Computed values

We ran MACE-MPA-0 (machine-learned potential) on Cu2AgAlNi12 (P-1, triclinic) ((010)-plane biaxial strain: +1.5%) and found that its strain energy per atom is 3.260 meV per atom and its average in-plane stress (tensile positive) is 2.931 GPa.